At the MACE-MPA-0 (machine-learned potential) level, ordered VRhGa0.5Al0.5 (space group #187) shows a volume per atom of 14 Å^3/atom.